First-principles data

At the r2SCAN level, SrPbTi2O6 (P4/mmm) (+1% biaxial strain in the (001) plane) shows a strain energy of 2.697 meV per atom and an average in-plane stress (tensile positive) of 3.513 GPa.
According to Tersoff (force field), Si7C (P-43m) (uniaxial strain ε = +1% along [001]) has a strain energy of 0.641 meV per atom and a uniaxial stress (tension positive) of 1.227 GPa.
According to MACE-MPA-0 (machine-learned potential), WMo2 (Fmmm) (uniaxial strain ε = -2% along [010]) has a strain energy of 6.541 meV per atom and a uniaxial stress (tension positive) of -6.680 GPa.
At the rigid-ion Morse (force field) level, Ti2Sn3O10 (Cmmm) (+3% shear strain between [001] and [010]) shows a strain energy of 3.607 meV per atom and a tangential stress of 3.398 GPa.
According to PET-OMat-S (machine-learned potential), GeSi2C2Sn (Imm2) (+1.5% biaxial strain parallel to (010), zero out-of-plane strain) has a strain energy of 6.289 meV per atom and an average in-plane stress (tensile positive) of 4.175 GPa.
According to PET-MAD-S 1.6 (machine-learned potential), TiTaRu2 (P4/mmm) (under biaxial strain of -2% in the (110) plane) has a strain energy of 12.21 meV per atom and an average in-plane stress (tensile positive) of -6.638 GPa.
According to PET-OMAD-S (machine-learned potential), ZrPtSi (Pnma) (under biaxial strain of +0.75% in the (001) plane) has a strain energy of 1.773 meV per atom and an average in-plane stress (tensile positive) of 2.328 GPa.
At the PBEsol level, In3GaS6 (R3) (+3% biaxial strain parallel to (0001), zero out-of-plane strain) shows a strain energy of 21.46 meV per atom and an average in-plane stress (tensile positive) of 5.390 GPa.
At the PBEsol level, InAlPSb (R3m) (+2.4% biaxial strain parallel to (0001), zero out-of-plane strain) shows a strain energy of 11.77 meV per atom and an average in-plane stress (tensile positive) of 2.800 GPa.
According to PBE, TlGaSeTe (C2) (+3.38% shear strain between [100] and [010]) has a strain energy of 0.817 meV per atom and a tangential stress of 0.261 GPa.
At the PET-OMat-S (machine-learned potential) level, epsilon-tantalum nitride (P-62m) (under biaxial strain of +2% in the (0001) plane) shows a strain energy of 17.92 meV per atom and an average in-plane stress (tensile positive) of 12.14 GPa.
According to PET-OMat-S (machine-learned potential), cubic double perovskite Ba2CaOsO6 (under biaxial strain of -0.5% in the (111) plane) (remark: not the ground state) has a strain energy of 0.471 meV per atom and an average in-plane stress (tensile positive) of -0.978 GPa.
At the rigid-ion Morse (force field) level, MgZn3O4 (Pmm2) (+1.6% uniaxial strain along [100]) shows a strain energy of 0.834 meV per atom and a uniaxial stress (tension positive) of 1.383 GPa.
According to PBEsol, Mg2SSe (P-4m2) (-2% biaxial strain in the (001) plane) has a strain energy of 2.833 meV per atom and an average in-plane stress (tensile positive) of -0.962 GPa.
At the PBEsol level, Cs2CuScCl6 (P-3m1) (-1.5% biaxial strain in the (11-20) plane) shows a strain energy of 2.061 meV per atom and an average in-plane stress (tensile positive) of -0.665 GPa.
According to PET-MAD-S 1.6 (machine-learned potential), Al4N3P (Pm) (+1.5% biaxial strain in the (001) plane) has a strain energy of 5.137 meV per atom and an average in-plane stress (tensile positive) of 4.365 GPa.
According to rigid-ion Morse (force field), Ti3GeO8 (Cmmm) (+2.4% biaxial strain parallel to (010), zero out-of-plane strain) has a strain energy of 21.36 meV per atom and an average in-plane stress (tensile positive) of 13.16 GPa.
At the EAM (force field) level, Au5Ag (P2/m) (under biaxial strain of +1.2% in the (001) plane) shows a strain energy of 2.781 meV per atom and an average in-plane stress (tensile positive) of 2.121 GPa.
According to EAM (force field), Co3Pt2Ni3 (P-4m2) (under biaxial strain of -1.6% in the (001) plane) has a strain energy of 3.242 meV per atom and an average in-plane stress (tensile positive) of -2.933 GPa.
According to LDA, A-type yttrium oxide (P-3m1) (shear strain of +3% between the [11-20] and [0001] directions) has a strain energy of 3.526 meV per atom and a tangential stress of 2.929 GPa.
At the PBEsol level, t-zirconia (under biaxial strain of +2.4% in the (001) plane) shows a strain energy of 20.98 meV per atom and an average in-plane stress (tensile positive) of 12.59 GPa.
According to SevenNet-l3i5 (machine-learned potential), CdZnSnO4 (Pmma) (+3% uniaxial strain along [001]) has a strain energy of 4.040 meV per atom and a uniaxial stress (tension positive) of 3.255 GPa.
At the SevenNet-0 (machine-learned potential) level, InGaO3 (Cm) (uniaxial strain ε = -1% along [010]) shows a strain energy of 0.677 meV per atom and a uniaxial stress (tension positive) of -1.697 GPa.
According to PET-OMat-S (machine-learned potential), In3Ga3WO12 (R3) (under biaxial strain of +1% in the (0001) plane) has a strain energy of 1.176 meV per atom and an average in-plane stress (tensile positive) of 1.603 GPa.